At the DFT-PBEsol level, ordered Hg0.5Zn0.5O [P3m1, no. 156] shows a heat of formation of -0.8 eV/atom.

At the PET-MAD-S 1.6 (machine-learned potential) level, Al1 Nb1 [R-3m, no. 166] shows a heat of formation of -0.2 eV/atom.